Calculated properties

AlSb was studied in PBE, where its crystallographic density Dx equals 4.09 g cm⁻³, its formation energy with respect to competing phases equals -174 meV/atom and its cohesive energy equals 3.24 eV atom⁻¹. Measurements on AlSb (F-43m) find a density of 4.29 g/cm³ (zincblende, 300 K) and a cohesive energy of 160 kcal/mol, or 3.47 eV per atom (ZnS type, atomization enthalpy at 298 K, thermochemical cycle). Within PBE, KAgO2 (space group Cmcm) is found to have a cell volume per atom of 20.1 Å³ per atom. Bi2Ge7Te10 (space group R3m) was studied in HSE06, where its calculated band-gap energy equals 0.31 eV. Ba(OH)2·2H2O (space group Cm) was studied in HSE06, where its calculated smallest direct band-gap energy Eg,dir equals 6.54 eV. Cs2PbMnF6 (space group P63/mmc) was studied in r²SCAN+U, where its crystallographic density Dx equals 5.31 g cm⁻³ and its formation energy with respect to competing phases equals 13 meV/atom. CaCu3Ge4O12 (space group Im-3) was studied in PBE, where its E_f equals -1.38 eV atom⁻¹. CoNiPt3Cu (space group P-6) was studied in r2SCAN, where its E_f equals -0.05 eV atom⁻¹. Within HSE06, KCO2F (space group P-421m) is found to have a calculated smallest direct band-gap energy Eg,dir of 7.89 eV. Within r²SCAN+rVV10, CaMg2Mn6P6 (space group R-3) is found to have a cell volume per atom of 17.9 Å³ per atom. Within HSE06, SrBeF4 (space group I41/a) is found to have a calculated band-gap energy of 10.04 eV. Within r2SCAN, U2OsSi (space group I4/mmm) (non-spin-polarized) is found to have a cell volume per atom of 17.1 Å³ per atom. Within r2SCAN, BeAlBC2 (space group P2/m) is found to have an E_f of -0.06 eV atom⁻¹. Hg5O4I2 (space group C2/m) was studied in HSE06, where its calculated band-gap energy equals 2.43 eV. Within r²SCAN+rVV10, Sr2Pd2Sb (space group C2/c) is found to have a cell volume per atom of 24.7 Å³ per atom. Within r²SCAN+rVV10, Bi2MgTe4 (space group P3m1) is found to have an E_f of -0.42 eV atom⁻¹. Within r2SCAN, 3R-AgScO2 is found to have an O-p weight at the VB edge of 32 % and an Ag-d weight at the VB edge of 52 %. Within PBE, ArCaSiF6 (space group F-43m) is found to have a cell volume per atom of 15.1 Å³ per atom. Within r²SCAN+U, Mg3Ni2Al2O8 (space group C2/m) is found to have a cell volume per atom of 9.3 Å³ per atom. GdMgPd2 (space group Fm-3m) (compare: mixture) was studied in RPBE, where its V0 (RPBE) equals 20.41 Å³ per atom, its RPBE formation energy equals -0.749 eV atom⁻¹ and its largest atomic magnetic moment calculated with the RPBE functional equals 6.97 μ_B. K2AgI3 (space group Pnma) was studied in HSEsol, where its calculated smallest direct band-gap energy Eg,dir equals 3.66 eV, its crystallographic density Dx equals 4.13 g cm⁻³ and its formation energy with respect to competing phases equals -3 meV/atom. LaYCl6 (space group P-3) was studied in r2SCAN, where its crystallographic density Dx equals 3.59 g cm⁻³, its formation energy with respect to competing phases equals 17 meV/atom and its cohesive energy equals 4.67 eV atom⁻¹. NaEuW2O6 (space group Fm-3m) was studied in r2SCAN, where its incompressibility equals 225 GPa. Within HSE06, FeRuO4 (space group P21/c) is found to have a cell volume per atom of 10.4 Å³ per atom. Within r²SCAN with independent particles and G0W0's gap, at long wavelengths, Cs3AlO3 (space group P21/c) (gap: G0W0, wavelength: 589, thickness: 500) is found to have a n(0) (IPA) of 1.72 and a static birefringence Δn (IPA) of 0.011.